Calculations on Fd3̄m MgCu₂(100)/R3̄c AlF₃(011̄2) with r2SCAN+rVV10 (remark: this method failed a lab check: work of separation) yield a work of separation of 0.885 J/m².
Calculations on I4̄ Ni₃P(110)/Cc Cu₂SnS₃(010) with r2SCAN+rVV10 (remark: this method failed a lab check: work of separation) yield a work of separation of 1.50 J/m².
Calculations on Fm-3m PbSe(100) on Fm-3m KCl(100) with r2SCAN+rVV10 yield a work of separation of 0.439 J/m², a shortest distance across of 3.26 Å and an interface dipole of 0.847 eV.
Calculations on Rh(111) on CaF₂(110) with r2SCAN+rVV10 (remark: this method failed a lab check: a work of adhesion's change between two substrates) yield a work of separation of 0.620 J/m², a work of adhesion (at most twice the metal's surface energy) of 0.619 J/m² and a contact angle of 140 degrees.
Calculations on P63/mmc Zr(0001) on R-3m Bi2Te2Se(0001), fit 2 with r2SCAN+rVV10 (remark: this method failed a lab check: work of separation) yield a work of separation of 1.95 J/m².
With r2SCAN+rVV10, we obtain for Pnma CaZrO₃(010)/Fm3̄m LiF(100) a work of separation of 1.05 J/m², a shortest distance across of 1.98 Å and an interface dipole of 0.792 eV.
With r2SCAN+rVV10, we obtain for P2₁3 CoSi(111)/P3̄m1 SrZn₂P₂(0001) (remark: this method failed a lab check: work of separation) a work of separation of 2.03 J/m².
With r2SCAN+rVV10, we obtain for Amm2 BaTiO₃(100)/P6₃/mmc MoSe₂(0001) a work of separation of 0.521 J/m² and a shortest distance across of 2.98 Å.
With r2SCAN+rVV10, we obtain for Fm-3m MgSe(100) on Pnma Sr2Si(001) a work of separation of 0.804 J/m², a shortest distance across of 2.56 Å and an interface dipole of 0.577 eV.
Calculations on R3̄m Sb₂Te₂Se(0001)/P2₁ HfZrO₄(001) [ferroelectric hafnia (100)] with r2SCAN+rVV10 yield a work of separation of 0.338 J/m², a shortest distance across of 3.22 Å and an interface dipole of -0.399 eV.
Calculations on Ir(111) on ZnO(112̄0) with r2SCAN+rVV10 (remark: this method failed a lab check: a work of adhesion's change between two substrates) yield a work of separation of 1.61 J/m², a work of adhesion (at most twice the metal's surface energy) of 1.61 J/m² and a contact angle of 117 degrees.
With r2SCAN+rVV10, we obtain for F-43m CdS(110) on P-3m1 Mg3Sb2(10-11) a work of separation of 0.618 J/m², a shortest distance across of 2.41 Å and an interface dipole of 1.20 eV.
With r2SCAN+rVV10, we obtain for I4/m Nb₅Te₄(110)/Fm3̄m Cu(110) a work of separation of 1.49 J/m², a shortest distance across of 2.40 Å and a contact potential of -0.657 eV.
Calculations on Cu(111) on Ti-terminated Ti₂SnC(0001) with r2SCAN+rVV10 yield a work of separation of 4.13 J/m², a work of adhesion (at most twice the metal's surface energy) of 3.71 J/m², a contact angle of 0 degrees and a spacing of 2.25 Å.
Calculations on Cmcm ZrSi₂(010)/Fm3̄m HfC(100) with r2SCAN+rVV10 yield a work of separation of 2.36 J/m², a shortest distance across of 1.89 Å and a contact potential of 0.328 eV.
With r2SCAN+rVV10, we obtain for P6/mmm TaB₂(0001)/P3̄m1 PtS₂(0001) (remark: this method failed a lab check: work of separation) a work of separation of 2.68 J/m².
Calculations on Fm3̄m NbC(100)/Pm3̄m RbGeI₃(100) with r2SCAN+rVV10 (remark: this method failed a lab check: work of separation) yield a work of separation of 0.481 J/m².
With r2SCAN+rVV10, we obtain for Im3̄m Mo(110)/I4/mmm MoSi₂(110), lattice match 4 a work of separation of 4.89 J/m², a shortest distance across of 2.57 Å and a contact potential of 0.458 eV.
Calculations on P4/mbm Ta₃B₂(111)/P6₃/mmc Ru(101̄0) with r2SCAN+rVV10 yield a work of separation of 6.28 J/m², a shortest distance across of 2.07 Å and a contact potential of -0.495 eV.
With r2SCAN+rVV10, we obtain for P63/mmc Er(0001) on Fm-3m TiN(100) a work of separation of 2.52 J/m², a shortest distance across of 2.34 Å and a contact potential of 0.613 eV.
Calculations on Pm3̄m ScPd₃(111)/P6₃/mmc Ru(0001), lattice match 2 with r2SCAN+rVV10 yield a work of separation of 4.00 J/m², a shortest distance across of 2.54 Å and a contact potential of -0.628 eV.
Calculations on CoAl(110) on Zr-ended Zr2SnC(0001) (211 MAX structure) with r2SCAN+rVV10 yield a work of separation of 4.26 J/m², a work of adhesion (at most twice the metal's surface energy) of 4.26 J/m², a contact angle of 53.7 degrees and a spacing of 2.41 Å.
With r2SCAN+rVV10, we obtain for Fm3̄m Pd(111)/C2/m CoGe(100) a work of separation of 3.66 J/m², a shortest distance across of 2.39 Å and a contact potential of 0.543 eV.
With r2SCAN+rVV10, we obtain for P6̄m2 TaN(101̄0)/Cmcm CrB(010) a work of separation of 4.80 J/m², a shortest distance across of 1.90 Å and a contact potential of 1.22 eV.